| crystal | space group | case | theory | remark | result |
|---|---|---|---|---|---|
| HfZr4N5 | C2/m | neutral Zr vacancy (site 2 of 2), 30-atom cell | PBE | - | electronic DOS in a window of about ±0.4 eV centered on the Fermi energy 0.276 states/eV per atom |
| B20 cobalt monosilicide | - | substitutional indium on the silicon site, 1 in 16 | PBE | doubtful | substitution energy 2.66 eV |
| GeSi₂ | No. 74 | (010) slab, 17.5 Å film, hydrogen-capped | HSE06@PBE | - | valence band maximum below the vacuum level 4.74 eV |
| Y3In3Al2N8 | Cm | - | revPBE | doubtful: it includes the strain energy of another functional's geometry | E_form -0.51 eV/atom |
| rock salt lead sulfide | - | (001) slab, 9.0 Å film | PBEsol | doubtful: it includes the strain energy of another functional's geometry | surface energy 0.31 J/m^2 |
| intermetallic LiAuSn | No. 194 | (112̄0) slab, 9.5 Å film | PBE | - | E_vac − EF 4.33 eV |
| Pd₄SiGe₃ | No. 6 | - | PET-OMAD-S (machine-learned potential) | - | incompressibility 141 GPa |
| TiCrCN | No. 160 | (112̄0) slab, 7.4 Å film | PBEsol | not the ground state | surface energy 2.72 J/m^2 |